Calculated properties

Formula & Symmetry & Case & Theory & Remark & Surface energy γ [J/m²] \\
\hline
Sc7Ti4N12 & P-1, no. 2 & (021) surface & r²SCAN & - & 1.35 \\
CuHg2GaTe4 & I-4, no. 82 & (110) surface & r2SCAN+rVV10 & - & 0.41 \\
Bi2TeF4 & R-3m & (10-17) surface & r²SCAN & - & 0.23 \\
Sc3GaO6 & R-3, no. 148 & (12-32) surface & r²SCAN & - & 1.57 \\
TaMoRe2 & Fm-3m & (211) surface & r²SCAN & - & 3.25 \\
ScSbS3 & R3c, no. 161 & (01-12) surface & r²SCAN & - & 0.40 \\
Ag2InGaTe3Se & P1 & (01-1) surface & r²SCAN & - & 0.28 \\
SnGe2Si & I-42d & (111) surface & r²SCAN & may be polar & 1.13 \\
Bi12GeO20 & I-4, no. 82 & (130) surface & r²SCAN & - & 0.40 \\
HgTa3O7F3 & Amm2, no. 38 & (011) surface & r²SCAN & perhaps lowered by a distortion & 1.03 \\
ordered inverse spinel zinc orthotitanate & - & (100) surface & r²SCAN & - & 1.27 \\
LaSn3 (lanthanum tristannide) & R-3m, no. 166 & (10-14) surface & LDA & - & 0.73 \\
TaMo8Fe & P4/m, no. 83 & (310) surface & r²SCAN & - & 2.95 \\
NiPd3O8 & C2/m, no. 12 & (100) surface, without spin polarization & r²SCAN & - & 1.07 \\
Ba6SrBi3F8 & P4/mmm, no. 123 & (102) surface & GGA-PBEsol & - & 0.44 \\
Bi2Po5 & R-3m, no. 166 & (10-14) surface & r2SCAN+D4 & - & 0.29 \\
PtZn4 & Cmcm, no. 63 & (110) surface & r²SCAN & - & 1.15 \\
TaNb6Al & R-3m, no. 166 & (13-41) surface & r²SCAN & - & 2.46 \\
Hg2Ta3Se6 & P3m1, no. 156 & (0001) surface & r2SCAN+rVV10 & - & 0.19 \\
NiBe3 & Pm-3m, no. 221 & (100) surface, without spin polarization & r²SCAN & - & 2.40 \\
Cd2Si2AsP3 & C2, no. 5 & (001) surface & r²SCAN & - & 0.85 \\
Sc3TiTa2 & P4mm, no. 99 & (001) surface & r²SCAN & - & 0.99 \\
1T'-tantalum ditelluride & - & (20-1) surface & r2SCAN+rVV10 & - & 0.22 \\
Mg2SnGeSb4 & I-4, no. 82 & (123) surface & r²SCAN & may be polar & 0.58 \\